Simulation summary

HfO2 + 3.12 at.% Y + 3.12 at.% Nb (cation basis), orthorhombic Pbca, antipolar, fully relaxed Hf30YNbO64 supercell, one special quasi-random structure; r2SCAN+rVV10 (remark: not checked against measurements); calculated Eg (counting any defect levels) 3.63 eV
amorphous Si3N4 with 4.3 NH2 and 4.3 NH per nm², reaction Mo(CO)6 → Mo(CO)5* + CO at a full inhibitor layer of hexafluoroacetylacetone (enol) (bound by Hhfac + NH2* → C5HO2F6* + NH3; 1.7 per nm²), 1.16 nm² cell, gas at 10 Pa; transition-state theory on r2SCAN+rVV10 (remark: not checked against measurements; its edge-sharing tetrahedra may be unusually reactive; one patch of a glass that a learned potential made; the slab has a lower form; with estimated vibrations); lg(A/s⁻¹) for the forward reaction of the adsorbed reactant, T = 250 °C 12.2; decadic logarithm of the rate coefficient in s⁻¹ for reaction out of the adsorbed state at 250 °C -7.3
zirconium silicide (ZrSi) (Cmcm), V_Zr–V_Si complex; r2SCAN + transition-state theory with r2SCAN vibrations (remark: this method missed its lab check on diffusion in compounds; a lower path may exist); log₁₀ of the defect's own diffusivity parallel to b (cm²/s, not multiplied by defect concentration) at 300 °C -25.6
clean Ir(111), surface Ir atom (bonded to H and 9 Ir, and to Si of the adsorbate; 0.2 Å above the adsorbate-free surface's top heavy atom; one of 2 alike) beside reacted SiH3 (split into SiH (on Ir) and 2 × H (on Ir)), θ = 0.98 nm⁻²; r2SCAN on r2SCAN+rVV10 geometries (remark: other products may be lower); ground-state partial charge on Ir from Bader analysis -0.41 e; net Bader charge of the core-ionized iridium atom, core-hole charge included -0.52 e
reaction Al(C2H5)2* + TiCpCl3* → Al(C2H5)2Cl* + TiCpCl2* on Al-terminated Al3Ti(110); RPBE//rev-vdW-DF2 (remark: a lower minimum lies just before the saddle); activation energy Ea (reference: reactants adsorbed separately) 0.50 eV
a-SiO2 (4.1 OH/nm²), ZrCl4 adsorbed, simulation cell cross-section 1.45 nm²; optB88-vdW//r2SCAN+rVV10 (remark: not checked against measurements; one patch of a glass that a learned potential made; the slab has a lower form); energy change on adsorption of the intact molecule (negative if bound) -1.28 eV
the aqueous cleavage of the Si-N bond of Si(OH)2-NH in the ring Si(OH)2NH(SiH2NH)2 (a cluster model of silicon nitride) by HF2⁻, 3 further explicit waters, etchant at 1 mol/L, associative path; ωB97M-V/C-PCM//B3LYP-D4 (remark: this method missed its lab check); ΔG(separated reactants → reactant complex) at 25 °C 12.9 kJ mol⁻¹; activation free energy from the separated reactants to the first transition state (Si–F bond formation) at 25 °C 67.0 kJ mol⁻¹; G(adduct intermediate) − G(separated reactants) at 25 °C 15.9 kJ mol⁻¹; ΔG‡(TS2) with respect to the separated reactants for Si–N bond scission at 25 °C 12.5 kJ mol⁻¹; free energy of the product complex with respect to the isolated reactants at 25 °C -36.1 kJ mol⁻¹
Cl at the coincidence interface of Mo(110) with N-terminated WC-type TaN(0001), one solute atom per 1.05 nm², matched at 15:14 surface cells, rotated by 0.4°, TaN strained by 1.4% and -0.7%; DFT (PBEsol) (remark: the same calculation in r2SCAN missed its lab check; an idealized interface, with no sites tried inside the TaN; the fracture surfaces are metastable); solute-induced change in the work of separation per solute atom in the Rice-Wang model, solute on the Mo side after fracture (negative = embrittling) -4.93 eV
surface reaction CH3CHNHCH3_ads → CH3CNHCH3_ads + H_ads on single-crystal Rh(111); r2SCAN+rVV10//rev-vdW-DF2 (remark: the same calculation in rev-vdW-DF2 missed its lab check; the slab's lower magnetic state isn't used); reaction barrier measured from the adsorbed reactant 0.42 eV
the gas-phase dissociative electron attachment e⁻ + CF3CHO → CF2CHO + F⁻, parent molecule: trifluoroacetaldehyde; ωB97M-V//ωB97X-D3(BJ) (remark: not checked against measurements); thermochemical threshold at 0 K 1.47 eV
N_O in amorphous In-Ga-Zn-O (In:Ga:Zn = 2:1:3), O site with Ga–O = 1.87 Å and Zn–O = 1.97, 2.02, 2.20 Å before defect formation; DFT (r2SCAN) (remark: a learned potential made the glass; not checked against measurements, and a related check on crystals missed; a single hole may be bound too weakly; one site in one model); effective two-electron correlation energy (U_eff) 0.43 eV
neutral Zr atom interacting with a neutral Sb atom in vacuum, lowest-energy state found, with respect to the isolated atoms; scalar-relativistic Hartree-Fock (remark: not checked against measurements); V(r = 2.4 Å) 0.508 eV
low-density amorphous InGaZnO4 (5.53 g/cm³), O atom (bonded to 1 In and 2 Ga; 3.03 Å from the defect) at an O vacancy (charge 0; the missing O was bonded to 2 In and 2 Zn; nearest metals In at 1.6 Å, In at 1.9 Å, Zn at 2.4 Å, Zn at 3.1 Å and Ga at 3.6 Å); LAK on r2SCAN geometries (remark: such values missed their lab check; a learned potential made the glass); electric quadrupole coupling constant C_Q of the O-17 nucleus 5.52 MHz
hydroxylated wurtzite ZnO(0001) with 5.6 bridging OH/nm², reaction O-H* + SiH(NMe2)3 → O-SiH(NMe2)2* + HNMe2 (first ligand exchange), periodic surface cell, 1.08 nm²; HSE06-D3(BJ)//r2SCAN+rVV10 (remark: r2SCAN+rVV10 missed its lab check on barriers; a higher saddle may lie on the way; the polar slab has an unscreened field); activation energy with respect to the adsorbed reactant 0.76 eV; transition state energy with respect to the isolated reactants -0.60 eV; Eb,rev referenced to the adsorbed products 0.21 eV; overall reaction barrier, maximum energy rise from any state to a subsequent state, including product desorption 1.24 eV
HfO2 (polar orthorhombic, Pca2_1) with Al on 6.25% of cation sites and O-site vacancies of which 1.56% of O sites are compensating and 1.56% uncompensated, stress-free, single Hf30Al2O62 special quasirandom structure, collective polarization reversal through the Pbcm intermediate with oxygen crossing the cation planes; r2SCAN+rVV10; mean anion displacement relative to the cations 0.735 Å; effective charge of an anion over its travel -2.04 e
ionizing electron–Si3H8 collision in the gas phase that yields the Si2H5 cation, a neutral SiH3 fragment and 2 free electrons; ωB97M-V//ωB97X-D3(BJ) (remark: not checked against measurements); thermochemical threshold at 0 K 10.73 eV
organosilicate glass (SiCOH) with CH3/Si = 1/3 (Si30C10O55H30 model), reaction Si-O + H2 → Si-H + H-O of one molecule with one Si-O bond, breaking one 1.63 Å bond, chosen for its low saddle-point energy, between an attacked Si with 4 O ligands and a leaving O linking 2 Si at an angle of 126°; r2SCAN+rVV10 (remark: the glass is a bond-switching model); calculated Eg(Γ) before the molecule arrives 6.27 eV; calculated supercell band gap at Γ with the unreacted molecule nearby 6.30 eV; calculated Γ-point band gap of the cell at the transition state 6.27 eV; calculated Eg(Γ) of the product cell 6.29 eV
4H-Ag, r²SCAN geometry; LAK + Boltzmann transport with a constant mean free path (remark: the same calculation in r2SCAN missed its lab check); ordinary low-field Hall coefficient RH for B ∥ a at 295 K (negative for electrons) -0.822 ×10⁻¹⁰ m³/C; ordinary weak-field Hall coefficient at 295 K with the field along the c axis (negative for electron-like carriers) -0.600 ×10⁻¹⁰ m³/C; direction-averaged initial slope dρ_H/dB of the ordinary Hall resistivity at 295 K (negative if electron-like) -0.748 ×10⁻¹⁰ m³/C
(0001)-oriented wurtzite AlN between short-circuited silicon-terminated NiSi2(111) electrodes, 8 cation layers in the film, NiSi2 (CaF2 prototype) strained to the film's in-plane lattice, sharp-interface monodomain model; r2SCAN+rVV10 (remark: not checked against measurements); principal strain ε_min of the electrode constrained to the film lattice (negative if compressive) -5.8 %; maximum principal strain of the electrode matched to the film (tensile positive) -5.8 %
Si0.5Ge0.5(100)-(2×1), with one H on each dimer atom, O atom (in C3H7O2; bonded to H and C) of reacted EtCOOH (turned into C3H7O2 (with H from the slab, on Si)), coverage 0.82 per nm²; r2SCAN on r2SCAN+rVV10 geometries (remark: one random arrangement of the alloy; other products may be lower); ground-state partial charge on O from Bader analysis -1.18 e; net Bader charge of the core-ionized oxygen atom, core-hole charge included -0.77 e; Bader electrons gained by the adsorbate upon core-hole creation (overestimates the charge transfer) 0.13
gas-phase dissociation Co2(CO)8⁺ (rearranged) → Co(CO)4⁺ + Co(CO)4; ωB97M-V//ωB97X-D3(BJ) (remark: not checked against measurements; far from the other functionals; the double hybrid and the other functionals disagree; spin-contaminated; a ground state's spin is unsure); dissociation energy at 0 K 0.65 eV
reaction Co(SiCl3)(CO)2(g) + e⁻ → Co(SiCl3)(CO)⁻(g) + CO⁺(g) + e⁻; B2GP-PLYP-D3(BJ)//ωB97X-D3(BJ) (remark: not checked against measurements; a ground state's spin is unsure; spin-contaminated); thermochemical threshold at 0 K 12.95 eV
SiBrI adsorbed on Si-terminated C54-TiSi2(111); rev-vdW-DF2 (remark: some starts fell apart, so it may be short-lived); minimum adsorbate–surface Si–Ti distance 2.48 Å; shortest Si-Si bond length at the adsorbate/surface interface 2.54 Å; d(Br–Si) in the adsorbate 2.28 Å; d(Si–I) in the adsorbate 2.53 Å
clean (001) surface of GaAs in the c(4×4)α reconstruction, neutral P atom on As's site, periodic surface cell, 1.28 nm²; r2SCAN+rVV10 (remark: this method missed its lab check); segregation energy from the eighth atomic layer to the top atomic layer (negative if favourable) 0.32 eV; segregation energy from the eighth atomic layer to the second atomic layer (a fourfold site) (negative if favourable) 0.04 eV; segregation energy from the eighth atomic layer to the second atomic layer (a fourfold site next to two anions) (negative if favourable) 0.11 eV; segregation energy from the eighth atomic layer to the second atomic layer (a threefold site) (negative if favourable) 0.21 eV; segregation energy from the eighth atomic layer to the second atomic layer (a threefold site next to one anion) (negative if favourable) 0.23 eV; segregation energy from the eighth atomic layer to the fourth atomic layer (negative if favourable) -0.06 eV